First-principles data

Bi2MgTiO6 (R3) (gap: HSE06, wavelength: 532, pitch: 239, height: 266) was studied in r²SCAN with the gap of HSE06, with independent particles, where its film's refractive index n at 532 nm equals 2.43 and its film's extinction coefficient k at 532 nm equals 0.00.